hexagonal aluminium nitride [P63mc, no. 186], Ge_Al at an (a+c)-type threading mixed dislocation, 1/3⟨11-23⟩(1-100) slip system, dislocation line along [0001], lowest-energy core configuration found, 1 defect per 10.0 Å of dislocation length | DFT (r2SCAN) | shortest bond length of Ge at the dislocation core in the +1 charge state: 1.84 Å | Löwdin Q(Ge), core site, charge state +1: 1.25 e | distance r from the core center, most stable site, charge state +1: 2.5 Å | excess Voronoi cell volume in the defect-free core at its preferred segregation site (charge state +1): 1.9 %
bilayer of GaSe-type Ga2SeTe (Se-Ga-Ga-Te from the bottom) in AbbA AccA stacking, atomic planes listed from the bottom, A/B/C for anions and a/b/c for cations | HSE06-D3(BJ) on r²SCAN+rVV10 geometries (remark: not checked against measurements; sensitive to the layer spacing, which this method didn't relax) | E_rel vs. AbbA BaaB stacking: 121.61 meV per unit cell
interstitial H near the Si(001)/Si2N2O interface, 0.5 Å into Si, measured from interface 1, 1 Si bonds (q = +1), 1 Si bonds (q = -1) | TASK (remark: one site in one model; shallow levels aren't counted; includes a wider rearrangement of the stack) | equilibrium trap charge state with E_F at E_v of Si: 1 e | q(E_F = E_C), Si: -1 e
trisilylamine adsorbed on hydroxylated monoclinic HfO2(-111), with 2.3 terminal OH, 2.3 bridging OH and 2.3 H2O per nm², not dissociated, surface concentration 0.76E14 cm-2 | r²SCAN+rVV10 (remark: not checked against measurements) | adsorption energy (negative if bound): -0.74 eV